First-principles data

* orthorhombic Ni<sub>3</sub>Mo (space group Pmmn), (010)-plane biaxial strain: +2.4%: r²SCAN+rVV10 density of states within about 0.2 eV of the Fermi level 0.665 states/eV per atom, energy relative to the unstrained cell 19.03 meV/atom, mean in-plane stress, positive in tension 10.84 GPa
* tetragonal InRuNbSc (space group P4mm): WC density of states within about 0.2 eV of the Fermi level 0.815 states/eV per atom, mean Fermi velocity 2.369 10⁵ m/s
* TaAu2 (space group Immm): GGA-PBEsol density of states within about 0.2 eV of the Fermi level 0.427 states/eV per atom, mean Fermi velocity 4.588 10⁵ m/s, shear modulus (Hill average) 69.78 GPa, Young's modulus (Hill average) 188.9 GPa, Poisson's ratio (Hill average) 0.354, longitudinal speed of sound in a polycrystal 4.036 km/s
* monoclinic ordered Zr<sub>0.8</sub>Ti<sub>0.2</sub>O (space group C2/m): BLYP density of states within about 0.2 eV of the Fermi level 0.276 states/eV per atom
* hexagonal C40 titanium disilicide, uniaxially strained by +1% along [1-100]: r²SCAN density of states within about 0.2 eV of the Fermi level 0.372 states/eV per atom, energy relative to the unstrained cell 1.417 meV/atom, uniaxial stress, positive in tension 3.131 GPa
* tetragonal InV<sub>2</sub>Hf (space group P4/mmm), constrained to the HfZr<sub>2</sub>In lattice: OFR2 density of states within about 0.2 eV of the Fermi level 1.078 states/eV per atom, spin polarisation near the Fermi level -38.40 %, largest spin moment on one atom 1.900 μB
* tetragonal FeCs<sub>3</sub>Se<sub>4</sub> (space group I4/mmm): PBEsol+SOC (remark: not the ground state) density of states within about 0.2 eV of the Fermi level 0.775 states/eV per atom, largest spin moment on one atom 2.801 μB, largest orbital moment on one atom, in size 0.072 μB
* tetragonal SnHg<sub>2</sub>S<sub>2</sub>Te (space group I4/mmm), P = 4.5 GPa: EV93 density of states within about 0.2 eV of the Fermi level 0.277 states/eV per atom
* tetragonal SnInMgP (space group P4mm): WC density of states within about 0.2 eV of the Fermi level 0.351 states/eV per atom, mean Fermi velocity 6.137 10⁵ m/s
* tetragonal Nb<sub>2</sub>Ta<sub>5</sub> (space group I4/mmm): r²SCAN density of states within about 0.2 eV of the Fermi level 1.323 states/eV per atom
* CsMg2Cu2As3 (space group Pmmm), at 1 GPa: GGA-PBEsol density of states within about 0.2 eV of the Fermi level 0.437 states/eV per atom
* Zr3GaN (space group Cmcm), -1% uniaxial strain along [001]: AM05 density of states within about 0.2 eV of the Fermi level 0.605 states/eV per atom
* monoclinic Cu<sub>7</sub>Ni<sub>3</sub> (space group C2/m), +3% equibiaxial strain in (010), other strain components zero: r²SCAN density of states within about 0.2 eV of the Fermi level 0.610 states/eV per atom, energy relative to the unstrained cell 21.37 meV/atom, mean in-plane stress, positive in tension 9.798 GPa
* tetragonal CrV<sub>7</sub> (space group I4/mmm): r²SCAN-L density of states within about 0.2 eV of the Fermi level 1.642 states/eV per atom
* hexagonal YRu₃B₂ (space group P6/mmm, hexagonal), at the lattice parameters of URu₃B₂: MS-B86bl density of states within about 0.2 eV of the Fermi level 0.605 states/eV per atom
* rhombohedral HgNa (space group R-3m): rSCAN density of states within about 0.2 eV of the Fermi level 0.415 states/eV per atom, mean Fermi velocity 9.609 10⁵ m/s